First-principles data

Formula & Symmetry & System & Theory & Result \\
\hline
NbO2 & I4_1/amd & (001) biaxial strain, ε∥ = +3%, ε⊥ = 0 & WC & DOS near EF (about ±0.2 eV) 0.322 states/eV per atom \\
GeBi2Te4 & - & sheet, +0.5% biaxial strain in its plane & DFT-PBE & strain energy Es 0.302 meV/atom; average in-plane stress (tensile positive) 0.479 N/m \\